- indium phosphide (InP), pair made of a carbon atom occupying a phosphorus lattice site and a silicon atom occupying an indium lattice site, charge 0, C3v symmetry, local vibrational mode: the 6th highest of 6 found about its light atoms, 2-fold degenerate, in a phonon gap: r2SCAN (remark: its lab check passed, but had no case like this; further local modes may be missing) ω_harm 222 cm-1, ω_harm (defect ²⁸Si → ³⁰Si) 220 cm-1
- dissociation step *Mo(CO)2 → *Mo(CO) + *CO on C/Mo(110) with 11.6 C atoms per nm² already on the surface, lateral cell area: 1.12 nm²: optB88-vdW//rev-vdW-DF2 (remark: the same calculation in rev-vdW-DF2 missed its lab check on clean surfaces' barriers; the layer has a lower arrangement that the search missed; the surface itself rearranges; counts from the reactant's rearranged layer; the search may have missed a lower arrangement of the layer; may include a further rebuilding of the surface; the clean surface's value is doubtful) coverage-induced shift of the transition-state energy from its clean-surface value, both relative to the gas phase -0.06 eV
- 4H-silicon carbide, pair made of a titanium atom occupying a silicon lattice site and the hydrogen interstitial, 4H polytype, charge 0, spin 1/2, on the quasi-cubic site of Si, about Cs symmetry, nucleus: C with 3 Si at 1.83 to 1.85 Å and 1 Ti at 1.98 Å, 1.98 Å from the atom with the most spin, mean of 2 alike: PBEsol on HSE06 geometries (remark: this charge is never the stable one) isotropic ¹³C hyperfine coupling constant -6.91 MHz, anisotropic ¹³C HFC A_aniso (A∥ = A_iso + 2A_aniso) -0.72 MHz, Voronoi spin population of the atom 0.006 electrons
- bare monoclinic HfO2 (-111) slab, band of the antisymmetric Hf-O stretch of O bonded to three Hf and Mo (one mode per cell) at the reacting site after the step MoCl5 → MoCl4* + Cl*, A_cell = 1.3 nm²: rev-vdW-DF2 (remark: such values missed their lab check in r2SCAN+rVV10; the product may have lower forms; less sure, as it couples to atoms that were held) harmonic vibrational wavenumber ν̃ 567 cm-1
- amorphous SiO2 with a monoclinic HfO2(001) overlayer, O vacancy with added 2 F (charge -2; 0.2 Å into the amorphous SiO2 from the interface; nearest its centre are F at 1.1 Å, F at 1.7 Å and O at 2.1 Å) in a stack: PBEsol on HSE06 geometries (remark: atoms' shifts narrowly missed their lab check; one small model of the interface; atoms move off their sites) defect-induced initial-state O 1s core-level shift for one atom 2.1 Å from the defect center -1.04 eV, defect-induced initial-state Hf 4f core-level shift for one atom 2.2 Å from the defect center -0.70 eV, defect-induced initial-state Si 2p core-level shift for one atom 2.6 Å from the defect center -2.64 eV, defect-induced initial-state Hf 4f core-level shift for one atom 2.8 Å from the defect center -0.60 eV, defect-induced initial-state O 1s core-level shift for one atom 2.8 Å from the defect center -0.60 eV, defect-induced initial-state O 1s core-level shift for one atom 3.0 Å from the defect center -0.42 eV
- antipolar orthorhombic (Pbca) Hf0.5Zr0.5O2 with Sc on 9.38% of the cation sites and V on 9.38% of the cation sites, stress-free, one quasi-random Hf13Zr13Sc3V3O64 cell: LDA (remark: not checked against measurements) calculated bandgap energy (counting any defect levels) 1.76 eV
- decomposition of SiBr2I* into SiBrI* and Br* over Si/Ti-terminated TiSi2(131) in the C54 phase (lattice constants ordered a < b < c): RPBE//rev-vdW-DF2 Ea from the adsorbed reactant 0.14 eV
- bixbyite In2O3(111) ALD starting surface with 3.4 bridging hydroxyls (OH) per nm², reaction O-H* + O-Sn(NMe2)3* → (O)2Sn(NMe2)2* + HNMe2 (later ligand exchange; following O-H* + Sn(NMe2)4 → O-Sn(NMe2)3* + HNMe2; the grafted Sn is bonded to one O of the surface), lateral cell area of 1.78 nm²: HSE06-D3(BJ)//r2SCAN+rVV10 (remark: r2SCAN+rVV10 missed its lab check on barriers; a higher saddle may lie on the way; the saddle covers only a later part of the step; the saddle covers only part of the step) reverse activation barrier measured from the adsorbed final state 0.01 eV
- amorphous In-Zn-O with In:Zn = 1:5, O atom (bonded to 4 Zn; 3.14 Å from the defect) at interstitial H (charge +1; as a hydroxyl; nearest metals Zn at 2.3 Å, Zn at 2.4 Å, Zn at 2.6 Å, Zn at 2.7 Å and Zn at 2.8 Å): HSE06 on r2SCAN geometries (remark: such values missed their lab check; a learned potential made the glass; includes a lasting rearrangement of the glass) ¹⁷O quadrupole coupling constant (C_Q) -3.40 MHz
- amorphous Ga-Zn-O with Ga:Zn = 1:1, Ga atom (bonded to 4 O; 2.63 Å from the defect) at interstitial H (charge -1; as a hydroxyl; nearest metals Zn at 2.5 Å, Ga at 2.5 Å, Zn at 2.5 Å, Ga at 2.6 Å and Ga at 3.0 Å): r2SCAN (remark: such values missed their lab check; a learned potential made the glass; metals trap two of the electrons; includes a lasting rearrangement of the glass) ⁷¹Ga QCC (C_Q) -10.0 MHz, asymmetry parameter of the nuclear quadrupole interaction 0.30
- bare zinc-blende ZnS(110), Si atom (in Cl3Si; bonded to 3 Cl, and to S of the surface) of reacted SiCl4 (split into Cl3Si (on S and Zn) and Cl (on Zn)), coverage 0.82 per nm²: r2SCAN+rVV10 (remark: other products may be lower) shortest Si-Cl bond distance 2.03 Å, longest Si–Cl bond 2.15 Å, Si–S(surf) bond length 2.03 Å, height relative to the topmost heavy atom of the surface before adsorption 2.8 Å
- GaN(0001) surface with 75% of the surface Ga sites terminated by OH and 25% by H2O, band of the O-H stretch of weakly hydrogen-bonded OH bonded to Ga (the lower in wavenumber of 2 such; 5 modes per cell), A_cell = 1.0 nm²: r2SCAN+rVV10 (remark: the slab has an unscreened polarization field) lowest harmonic normal-mode frequency within the band 3648 cm-1, highest harmonic frequency in the band 3689 cm-1, harmonic wavenumber for polarization perpendicular to the surface 3676 cm-1, IR frequency in the harmonic approximation, with the E-field along the surface 3668 cm-1
- TiN in Fm-3m, Ir migration by the vacancy mechanism, on Ti's site, paired with a vacancy of Ti: RPBE on r2SCAN geometries (remark: the same calculation in r2SCAN missed its lab check) activation energy for diffusion with a frozen-in vacancy concentration 3.05 eV
- TiCpCl3 adsorbed on Al-terminated Al3Ti(110) precovered with 2.9 CH3CH(CH2)CH3 per nm², lateral cell area: 1.4 nm²: rev-vdW-DF2 (remark: the program warned about an electronic state; the search may have missed a lower arrangement of the layer) shortest Cl–Al bond length between adsorbate and surface 2.49 Å, longest Ti–C bond in the adsorbed species 2.36 Å, length of the longest C-C bond within the adsorbed species 1.43 Å, longest Ti–Cl bond in the adsorbed species 2.36 Å
- amorphous In-Ga-O with In:Ga = 2:1, O atom (bonded to 2 In and 1 Ga at 1.86 to 2.07 Å), pristine, quenched model 8: HSE06 on r2SCAN geometries (remark: such values missed their lab check; a learned potential made the glass) ¹⁷O quadrupole coupling constant (C_Q) 5.63 MHz
- amorphous In-Zn-O with In:Zn = 2:1, O atom (bonded to 1 In and 3 Zn at 1.93 to 2.27 Å), pristine, quenched model 8: r2SCAN (remark: such values missed their lab check; a learned potential made the glass; the sign means little, as η is near 1) ¹⁷O quadrupole coupling constant (C_Q) 1.94 MHz, asymmetry parameter of the nuclear quadrupole interaction 0.98
- the aqueous cleavage of the Ge-Si bond of GeH2(SiH3)-SiH3 (a cluster model of SiGe) by HF with H3O⁺, 3 further explicit waters, etchant at 1 mol/L, its parts already together, dissociative path: ωB97M-V/C-PCM//B3LYP-D4 (remark: this method missed its lab check; no saddle was found, so a constrained structure stands in for it) TS2 free energy at 25 °C referenced to infinitely separated reactants (Ge-F bond forming, 2 H transfers) 143.9 kJ/mol
- amorphous Ga-Zn-O with Ga:Zn = 2:1, O atom (bonded to 2 Ga and 1 Zn; 3.96 Å from the defect) at an O vacancy with one H 2.0 Å away (charge -1; as H on metal; the missing O was bonded to 2 Ga and 2 Zn; the metals nearest to the vacant site are Ga at 1.5 Å, Zn at 1.6 Å, Ga at 2.0 Å, Zn at 2.7 Å and Zn at 2.8 Å): r2SCAN (remark: not checked against measurements; a learned potential made the glass; metals trap two of the electrons; without the cell's charged background, about 0.2 eV higher per unit of positive charge; with the core hole its sign may differ) O 1s binding energy shift in the initial-state approximation, relative to the O mean in the pristine film -0.19 eV, initial-state O 1s core-level binding energy shift relative to the same atom in the defect-free structure -0.07 eV
- amorphous In-Ga-Zn oxide (In:Ga:Zn = 3:2:1), O atom (bonded to 3 In and 1 Ga; 2.79 Å from the defect) at an O vacancy holding one H (charge +1; as H on metal; the missing O was bonded to 1 In, 1 Ga and 1 Zn; nearest metals Ga at 1.7 Å, In at 2.0 Å, Zn at 3.2 Å, Ga at 3.2 Å and In at 3.7 Å): LAK on r2SCAN geometries (remark: such values missed their lab check; a learned potential made the glass; includes a lasting rearrangement of the glass) ¹⁷O quadrupole coupling constant (C_Q) 2.41 MHz
- WC in P-6m2, B migration by the interstitial mechanism, on the way B takes a site of C and pushes that atom out: PBEsol on rescaled r2SCAN geometries (remark: not checked against measurements; a lower path may have been missed) activation energy for migration in the (001) plane neglecting zero-point energy 4.35 eV, ZPE-corrected (001) in-plane migration barrier (ZPE from r2SCAN) 4.31 eV
- originally adsorbate-free (001) facet of anatase TiO2 after an uptake of 7.0 HF per nm², removal of one surface atom as TiF4(g), A = 1.28 nm² per surface cell: RPBE//r2SCAN+rVV10 (remark: not checked against measurements; a rebuilt layer, which a real surface needn't reach; an upper bound; the starting surface has a lower form) removal energy of the most easily removed site found, with surface species providing any ligands 1.81 eV
- product complex of the vapor-phase ligand redistribution WH2(O)Cl2 + AlH3 → WH3(O)Cl + AlH2Cl, singlet spin state: ωB97X-V d(Al–Cl) for the bond formed by the reaction 2.28 Å, Al-Cl Mayer bond order (bond formed by the reaction) 0.70
- V_O containing one H in a-SnO2, q = +1, H–Sn = 1.73 and 2.27 Å, nearest O at 2.47 Å from H: r2SCAN (remark: a learned potential made the glass; this method's wavenumbers just missed their lab check) harmonic ν_max of H 1798 cm-1, Bader charge of H -0.36 e
- an extra B atom in amorphous Ru37Ta37N26, relaxed from the largest voids, mean over sites: r2SCAN (remark: not checked against measurements; a learned potential made the glass) dissolution energy relative to bulk B 0.20 eV